{"formula": "hexagonal Ca3IrN3", "sg": "P63/m", "xc": "r2SCAN meta-GGA", "Ir–N nearest-neighbor distance [Å]": 1.90, "Ca–N nearest-neighbor distance [Å]": 2.43}
{"formula": "TaNb5Ru6", "sg": "Immm", "xc": "r2SCAN meta-GGA", "Ta–Ru nearest-neighbor distance [Å]": 2.62, "Nb–Ru nearest-neighbor distance [Å]": 2.67, "Nb–Nb nearest-neighbor distance [Å]": 2.81}
{"formula": "ZrTaPd14", "sg": "P4/mmm", "xc": "r2SCAN meta-GGA", "Ta–Pd nearest-neighbor distance [Å]": 2.74, "Pd–Pd nearest-neighbor distance [Å]": 2.76, "Zr–Pd nearest-neighbor distance [Å]": 2.77}
{"formula": "rhombohedral NH4YbCl3", "sg": "R3", "xc": "r2SCAN meta-GGA", "N–H nearest-neighbor distance [Å]": 1.03, "H–Cl nearest-neighbor distance [Å]": 2.38, "Yb–Cl nearest-neighbor distance [Å]": 2.70}
{"formula": "rhombohedral Sc4Ru2PdCu", "sg": "R-3m", "xc": "r2SCAN meta-GGA", "Sc–Ru nearest-neighbor distance [Å]": 2.76, "Sc–Cu nearest-neighbor distance [Å]": 2.77, "Sc–Pd nearest-neighbor distance [Å]": 2.79}
{"formula": "monoclinic La6SbAs2P3", "sg": "C2/m", "xc": "r2SCAN+rVV10", "La–P nearest-neighbor distance [Å]": 2.99, "La–As nearest-neighbor distance [Å]": 3.08, "La–Sb nearest-neighbor distance [Å]": 3.18}
{"formula": "monoclinic Ca2CePaP4", "sg": "P2/m", "xc": "r2SCAN meta-GGA", "Pa–P nearest-neighbor distance [Å]": 2.76, "Ce–P nearest-neighbor distance [Å]": 2.90, "Ca–P nearest-neighbor distance [Å]": 2.92}
{"formula": "monoclinic La5Cu2Ag5", "sg": "C2/m", "xc": "r2SCAN meta-GGA", "Cu–Ag nearest-neighbor distance [Å]": 2.61, "Ag–Ag nearest-neighbor distance [Å]": 3.01, "La–Cu nearest-neighbor distance [Å]": 3.10, "La–Ag nearest-neighbor distance [Å]": 3.12}
{"formula": "orthorhombic ordered LaGa0.5Al2.5", "sg": "Amm2", "xc": "r2SCAN meta-GGA", "Al–Al nearest-neighbor distance [Å]": 2.72, "Ga–Al nearest-neighbor distance [Å]": 2.74, "La–Ga nearest-neighbor distance [Å]": 3.21, "La–Al nearest-neighbor distance [Å]": 3.23}
{"formula": "Zr4ZnAlC2", "sg": "P-6m2", "xc": "r2SCAN meta-GGA", "Zr–C nearest-neighbor distance [Å]": 2.30, "Zr–Zn nearest-neighbor distance [Å]": 3.01, "Zr–Al nearest-neighbor distance [Å]": 3.05}
{"formula": "triclinic ordered Na1.5Li1.5FeCO7P", "sg": "P1", "xc": "r2SCAN+U", "C–O nearest-neighbor distance [Å]": 1.28, "P–O nearest-neighbor distance [Å]": 1.53, "Li–O nearest-neighbor distance [Å]": 1.91, "Fe–O nearest-neighbor distance [Å]": 2.03, "Na–O nearest-neighbor distance [Å]": 2.24}
{"formula": "hexagonal YCdZn", "sg": "P-62m", "xc": "r2SCAN meta-GGA", "Cd–Zn nearest-neighbor distance [Å]": 2.77, "Y–Zn nearest-neighbor distance [Å]": 3.03}
{"formula": "orthorhombic BaY5Ag6", "sg": "Cmmm", "xc": "r2SCAN meta-GGA", "Y–Ag nearest-neighbor distance [Å]": 3.04, "Ba–Ag nearest-neighbor distance [Å]": 3.33}
{"formula": "monoclinic NaUP3O11", "sg": "P21/c", "xc": "r2SCAN meta-GGA", "P–O nearest-neighbor distance [Å]": 1.47, "U–O nearest-neighbor distance [Å]": 1.76, "Na–O nearest-neighbor distance [Å]": 2.30}
{"formula": "orthorhombic Tl2InSn2Cl7", "sg": "Imm2", "xc": "r2SCAN+rVV10", "Sn–Cl nearest-neighbor distance [Å]": 2.49, "Tl–Cl nearest-neighbor distance [Å]": 2.98, "In–Cl nearest-neighbor distance [Å]": 3.19}
{"formula": "monoclinic Cs2Li2NiF6", "sg": "C2/m", "xc": "r2SCAN+U", "Li–F nearest-neighbor distance [Å]": 1.87, "Ni–F nearest-neighbor distance [Å]": 2.00, "Cs–F nearest-neighbor distance [Å]": 2.97}
{"formula": "tetragonal Ta5Mo4Fe", "sg": "P4/mmm", "xc": "r2SCAN meta-GGA", "Ta–Fe nearest-neighbor distance [Å]": 2.72, "Ta–Mo nearest-neighbor distance [Å]": 2.76}
{"formula": "hexagonal Zr6FeP2", "sg": "P-62m", "xc": "r2SCAN meta-GGA", "Zr–Fe nearest-neighbor distance [Å]": 2.58, "Zr–P nearest-neighbor distance [Å]": 2.80}
{"formula": "rhombohedral CrB3", "sg": "R-3m", "xc": "r2SCAN meta-GGA", "B–B nearest-neighbor distance [Å]": 1.70, "Cr–B nearest-neighbor distance [Å]": 2.23}
{"formula": "triclinic NaInMo2O8", "sg": "P-1", "xc": "r2SCAN meta-GGA", "Mo–O nearest-neighbor distance [Å]": 1.71, "In–O nearest-neighbor distance [Å]": 2.13, "Na–O nearest-neighbor distance [Å]": 2.20}
{"formula": "cubic Ta3Fe", "sg": "Pm-3n", "xc": "r2SCAN meta-GGA", "Ta–Ta nearest-neighbor distance [Å]": 2.54, "Ta–Fe nearest-neighbor distance [Å]": 2.84}
{"formula": "monoclinic K3Sc2SbTe6", "sg": "C2/m", "xc": "r2SCAN+rVV10", "Sc–Te nearest-neighbor distance [Å]": 2.96, "Sb–Te nearest-neighbor distance [Å]": 3.05, "K–Te nearest-neighbor distance [Å]": 3.43}
{"formula": "triclinic C14H8Cl2FeN5S2", "sg": "P-1", "xc": "r2SCAN+rVV10", "C–H nearest-neighbor distance [Å]": 1.08, "C–N nearest-neighbor distance [Å]": 1.30, "C–C nearest-neighbor distance [Å]": 1.36, "C–S nearest-neighbor distance [Å]": 1.71, "Fe–N nearest-neighbor distance [Å]": 2.03, "Fe–Cl nearest-neighbor distance [Å]": 2.22}
{"formula": "tetragonal Y2PdAl", "sg": "P4/mmm", "xc": "r2SCAN meta-GGA", "Y–Al nearest-neighbor distance [Å]": 3.09, "Y–Pd nearest-neighbor distance [Å]": 3.09}